DFT results

* Ba(IO3)2·H2O [P-1]: r2SCAN+rVV10 theoretical band gap 4.13 eV
* Sr3Hg3Sb4 [I-43d]: r2SCANh magnetic moment 0.00 Bohr magnetons per atom
* Ir2Si(110) surface [Fm-3m]: r2SCAN E_vac − E_F 5.06 eV
* CsTi2SbO6 [P-3]: a learned potential, on a structure that the potential relaxed and DFT didn't volume after relaxation with a machine-learning interatomic potential instead of DFT 16.71 Å³ per atom, MLFF formation energy E_form of the MLFF-optimised structure without DFT re-optimisation -2.613 eV/atom, energy relative to competing phases from a machine-learning potential, on a geometry optimized with the potential but not with DFT 65 meV atom⁻¹
* ZrFeRuSn [F-43m]: HSE06 theoretical band gap 0.00 eV
* Sr4GeSiB4O14 [P1]: r2SCAN G 58 GPa, modulus of elasticity 144 GPa
* Ag2HgSiSe3S [Cm]: r2SCAN+rVV10 with independent particles and HSE06's gap, at long wavelengths independent-particle birefringence Δn in the long-wavelength limit 0.191, static refractive index in the independent-particle approximation 2.76
* La5Ni2B2N5 [I4/mmm]: r2SCAN, with independent particles 248 nm k value of the film 1.06, optical constant n of the film at a wavelength of 248 nm 2.49
* MoAl2As2S2 [R3m]: r2SCAN E_f -0.77 eV/atom
* CaTi2O5 [Pmmn]: r2SCANh magnetic moment 0.00 Bohr magnetons per atom
* stannous telluride(0001) surface [P63mc]: r2SCAN+rVV10 surface formation energy 0.38 J m⁻²
* Zr2BeBN [P63/mmc]: r2SCAN magnetic moment 0.00 Bohr magnetons per atom
* Cs2TlCu3O3 [I-4]: r2SCAN+U E_f -0.94 eV/atom
* MgBe2O3 [Cmc21], temperature: 300: Boltzmann equation in r2SCAN avg. lattice thermal conductivity (LTC) at 300 K with the r2SCAN meta-GGA 33.3 W/(m·K), lattice contribution to the thermal conductivity along the least conducting axis at 300 K, calculated by solving the BTE with the r²SCAN functional 27.75 W/(m·K), anisotropy factor κ_lat(max)/κ_lat(min) at T = 300 K from the BTE with the r2SCAN meta-GGA 1.42, mean ratio of phonon line width to phonon frequency at 300 K (DFT-BTE, r2SCAN) 0.73 %, coherence fraction κ_C/(κ_P + κ_C) at 300 K from r2SCAN BTE calculations 1.37 %
* Ni5Al6O14 [P-1]: r2SCAN calculated density 4.88 g/cm3, formation energy ΔE_cp relative to the most competing phases 39 meV atom⁻¹, atomisation energy per atom 5.81 eV/atom
* dimorphite (tetraarsenic trisulfide): HISS theoretical E_g (HISS) 3.06 eV, theoretical difference between the lowest direct and fundamental band gaps (E_dir − E_g) in HISS 0.00 eV
* MnFeSi4 [P4/mmm]: r2SCAN E_f -0.20 eV/atom
* carborundum [P-3m1]: HSE06 theoretical minimum direct energy gap 2.78 eV, calculated density 3.17 g/cm3, formation energy ΔE_cp relative to the most competing phases 129 meV atom⁻¹ [measured: SiC (3C, F-43m): smallest direct gap 6.0 eV (298 K); SiC (α (6H), P63mc): density 3.2 g/cm³]
* Ag2ZnSiTe4 [I-42m], temperature: 600, bands: hse06, carriers: electrons, doping: 19: perturbation theory (r2SCAN) ion-clamped dielectric constant passed to AMSET 9.7
* SnGeSeS [R3m]: r2SCAN+rVV10 G 19 GPa, modulus of elasticity 49 GPa
* Li2CuVS4 [P-42m], temperature: 300: Boltzmann equation in PET-MAD, on a structure that the potential relaxed and DFT didn't coherence fraction κ_C/κ_L at 300 K (MLIP, BTE) 1.68 %, four-phonon scattering fraction for heat-carrying phonons at 300 K (BTE, MLIP) 21.6 %, phonon MFP at 50% of cumulative κ_L at 300 K from the Boltzmann transport equation with an MLIP 32.4 nm, lattice thermal conductivity along the a axis at 300 K from the Boltzmann transport equation with a machine learning interatomic potential 3.20 W/(m·K), κ_ph,b (300 K, MLIP + BTE) 3.20 W/(m·K), κ_ph ∥ c (300 K, BTE, ML potential) 9.98 W/(m·K)
* La3CuO [Pnma], spin-orbit: if heavy: phonons alone in r2SCAN, at 300 K intrinsic (phonon-limited) resistivity ρ at 300 K 149.81 μΩ cm, electron mean free path λ (300 K) 2.3 nm
* V5Si2N8 [P-6m2]: r2SCAN theoretical band gap 0.00 eV
* Ba2BiAlS5 [Pnma]: r2SCAN V/N 27.5 Å³ per atom